Computed values

At the ωB97X-D3(BJ) level, gaseous CF2Cl⁺ (singlet, cation of: chlorodifluoromethyl radical) shows a Hirshfeld charge on the C atom of 0.41 e, a Hirshfeld charge on each F atom of 0.11 e and a Hirshfeld charge on the Cl atom of 0.37 e. According to ωB97X-D3(BJ), gaseous CBrI⁻ (doublet, anion of: bromoiodomethylene) has a Hirshfeld charge on the C atom of -0.36 e, a Hirshfeld charge on the Br atom of -0.29 e, a Hirshfeld charge on the I atom of -0.35 e, a Hirshfeld spin population on the C atom of 0.82, a Hirshfeld spin population on the Br atom of 0.10 and a Hirshfeld spin population on the I atom of 0.08. At the ωB97X-D3(BJ) level, gaseous CHF2Cl⁻ (doublet, in loosely held pieces, anion of: chlorodifluoromethane) shows a Hirshfeld charge on the C atom of 0.02 e, a Hirshfeld charge on the H atom of 0.04 e, a Hirshfeld charge on each F atom of -0.12 e, a Hirshfeld charge on the Cl atom of -0.82 e, a Hirshfeld spin population on the C atom of 0.71 and a Hirshfeld spin population on the H atom of 0.05. According to ωB97X-D3(BJ), gaseous CS⁺ (doublet, cation of: carbon monosulfide) has a Hirshfeld charge on the C atom of 0.38 e, a Hirshfeld charge on the S atom of 0.62 e, a Hirshfeld spin population on the C atom of 1.04 and a Hirshfeld spin population on the S atom of -0.04. At the ωB97X-D3(BJ) level, gaseous CFBr2⁺ (singlet, cation of: dibromofluoromethyl radical) shows a Hirshfeld charge on the C atom of 0.20 e, a Hirshfeld charge on the F atom of 0.08 e and a Hirshfeld charge on each Br atom of 0.36 e. At the ωB97X-D3(BJ) level, gaseous CFClBr⁻ (singlet, anion of: bromochlorofluoromethyl radical) shows a Hirshfeld charge on the C atom of -0.17 e, a Hirshfeld charge on the F atom of -0.15 e, a Hirshfeld charge on the Cl atom of -0.29 e and a Hirshfeld charge on the Br atom of -0.39 e. According to ωB97X-D3(BJ), gaseous CH2F (name: fluoromethyl radical) has a Hirshfeld charge on the C atom of -0.02 e, a Hirshfeld charge on each H atom of 0.06 e, a Hirshfeld charge on the F atom of -0.09 e, a Hirshfeld spin population on the C atom of 0.76, a Hirshfeld spin population on each H atom of 0.05 and a Hirshfeld spin population on the F atom of 0.14. At the ωB97X-D3(BJ) level, gaseous CHFI2⁻ (doublet, anion of: fluorodiiodomethane) shows a Hirshfeld charge on the C atom of -0.09 e, a Hirshfeld charge on the H atom of 0.03 e, a Hirshfeld charge on the F atom of -0.12 e, a least positive Hirshfeld charge on one I atom of -0.64 e, a most positive Hirshfeld charge on one I atom of -0.18 e and a Hirshfeld spin population on the C atom of 0.49. At the ωB97X-D3(BJ) level, gaseous CFBr2⁻ (singlet, anion of: dibromofluoromethyl radical) shows a Hirshfeld charge on the C atom of -0.16 e, a Hirshfeld charge on the F atom of -0.13 e and a Hirshfeld charge on each Br atom of -0.35 e. According to ωB97X-D3(BJ), gaseous CBr⁻ (triplet, anion of: bromomethylidyne radical) has a Hirshfeld charge on the C atom of -0.59 e, a Hirshfeld charge on the Br atom of -0.41 e, a Hirshfeld spin population on the C atom of 1.79 and a Hirshfeld spin population on the Br atom of 0.21. According to ωB97X-D3(BJ), gaseous CHClI⁻ (singlet, anion of: chloroiodomethyl radical) has a Hirshfeld charge on the C atom of -0.35 e, a Hirshfeld charge on the H atom of -0.01 e, a Hirshfeld charge on the Cl atom of -0.27 e and a Hirshfeld charge on the I atom of -0.36 e. At the ωB97X-D3(BJ) level, gaseous CBr3⁺ (singlet, cation of: tribromomethyl radical) shows a Hirshfeld charge on the C atom of 0.06 e and a Hirshfeld charge on each Br atom of 0.31 e.